Calculated properties

When a Zr_Sc center in tetragonal ScCu2Si2 (I4/mmm, No. 139) (substituted fraction x = 1/5) is calculated with SG4, the near-Fermi-level density of states (DOS, window half-width ≈ 0.4 eV) is 0.243 states/eV per atom.

When the rhombohedral ordered Cd0.5Hg0.5S (11-20) surface (R3m, No. 160) (4.1 Å thin film) is calculated with DFT-PBEsol, the electron affinity χ is 4.11 eV.

When the (110) surface of CsPSSe2 (Immm) (17.0 Å film) is calculated with hybrid DFT (HSE06), the ionization energy is 5.50 eV.

When In2Ga2S3Se (Cm) is calculated with rev-vdW-DF2, the E_form is -0.61 eV/atom.

We ran DFT-PBEsol on As substituting for S (site 2 of 3) in Mg2Cd3S3Te2 (Cm) (1 in 9) and found that its ΔE_sub is 1.89 eV.

When the monoclinic VPd2NiGe2 (001) surface (P21/m, No. 11) (14.4 Å thin film) is calculated with DFT (r2SCAN), the surface formation energy is 1.51 J m⁻².

We ran PET-OMat-S (machine-learned potential) on monoclinic Mg2Cd4Zn2PTe7 (Cm, No. 8) (closely spaced dopants) and found that its binding energy E_b of the defect pair (negative for attraction) is 0.576 eV.

We ran PET-OMAD-S (machine-learned potential) on monoclinic SnGe7Si4 (Pm, No. 6) and found that its G_Hill is 38.69 GPa, its Young's modulus (Voigt–Reuss–Hill average) is 97.64 GPa, its Poisson's ratio (Hill) is 0.262 and its empirical Vickers hardness estimate is 5.843 GPa.

When a Ru_Si center in fluorite-type NiSi2 (substituted fraction x = 1/16) is calculated with OFR2, the ΔE_sub is 0.65 eV.

We ran r²SCAN+SOC on tetragonal Ta8Al (I4/mmm, No. 139) and found that its near-Fermi-level density of states (DOS, window half-width ≈ 0.4 eV) is 0.978 states/eV per atom.

We ran PET-OMat-S (machine-learned potential) on cubic TaPtAl (F-43m, No. 216) and found that its E_form is -0.69 eV/atom.

When Mn4AlGe (Pmc21) is calculated with DFT-PBEsol, the near-Fermi-level density of states (DOS, window half-width ≈ 0.4 eV) is 0.922 states/eV per atom, the spin polarisation in the vicinity of the Fermi level is 15.88 % and the highest spin moment of any atom is 1.969 Bohr magnetons.

We ran hybrid DFT (HSE06) on VAu3 (Pm-3m) (remark: doubtful) and found that its near-Fermi-level density of states (DOS, window half-width ≈ 0.4 eV) is 0.368 states/eV per atom.

We ran DFT-PBEsol on Au substituting for Ni (next to 4 Fe and 8 Ni) in FeCo2Ni2 (I4mm) (10% Au) and found that its near-Fermi-level density of states (DOS, window half-width ≈ 0.4 eV) is 1.074 states/eV per atom, its spin polarisation in the vicinity of the Fermi level is -45.51 %, its total spin moment per cell is 33.99 Bohr magnetons and its highest spin moment of any atom is 2.567 Bohr magnetons.

When a Nb_In center in chalcopyrite CuInS2 (substituted fraction x = 1/8) is calculated with DFT-PBEsol, the ΔE_sub is 0.63 eV.

We ran hybrid DFT (HSE06) on Ge substituting for P (next to 4 Al) in In3Al3P2As4 (P3m1) (1 in 6) (remark: doubtful) and found that its total spin moment per cell is 0.000 Bohr magnetons and its highest spin moment of any atom is 0.046 Bohr magnetons.